First-principles data

Crystal  Case  Theory  Remark  Transition-state destabilisation relative to the clean surface, both energies referenced to the gas (positive = less stable) [eV]
NH3* + Cl* → NH2* + HCl* on Mo(321) predosed to 7.2 Cl per nm²  1.11 nm² surface supercell  optB88-vdW//rev-vdW-DF2  the same calculation in rev-vdW-DF2 missed its lab check on clean surfaces' barriers; the barrier may be too high, as the path starts above the reactants' lowest state; the layer rearranges into a higher form than its reference, and a lower one may exist; it binds differently on the clean surface  0.54
the reaction Ru(CH3)Cp(CO)2* → Ru(cyclo[CCHCHCHCH])(CH3)(CO)2* + H* on Ru(0001) precovered with 1.9 (Cp) per nm²  1.59 nm² cell  r2SCAN+rVV10//rev-vdW-DF2  the same calculation in rev-vdW-DF2 missed its lab check on clean surfaces' barriers; the clean surface's value is doubtful  0.06